compound	symmetry	functional	remark	harmonic mean of the directional hole effective masses [m0]
Al2 Bi1 La1 O6	I4mm	GGA-PBEsol	doubtful	1.107
Y4Te3Se3S	C2	GGA-PBEsol	doubtful	0.590